formula & symmetry & system & method & remark & engineering shear strain γ at the ideal shear strength [%] \\
\hline
cadmium telluride (CdTe) & F-43m, cubic & sheared along [100] on (001), cell otherwise free to relax & PBEsol & not checked against measurements & 26.2 \\